Calculated properties

C17H16O3 (P21) by r2SCAN+rVV10 shifted to the HSE06 gap -> long-wavelength refractive index 1.87, high-frequency relative permittivity 3.51, real refractive index (589 nm) 2.00, zero-frequency electronic birefringence Δn(0) 0.517, birefringence at 589 nm 0.693, reciprocal dispersive power 6.9
CsTiW2O8 (C2/m) by HSE06 -> calculated direct gap Eg^dir 2.21 eV, bandgap calculated with spin–orbit coupling (SOC) 2.09 eV
Br₆Cs₂NaSm (Fm3̄m) by HSE06 (remark: 4f levels left out) -> calculated VBM–CBM gap 5.37 eV
Cl₆CsNaPu (P3̄1c) by r2SCAN+rVV10 -> bulk/shear modulus ratio 3.38, compressional wave velocity 2.29 km/s, speed of sound (transverse waves) 1.05 km/s, average sound speed v_avg 1.19 km/s, Debye temp. 108 K, minimum phonon thermal conductivity 0.23 W m⁻¹ K⁻¹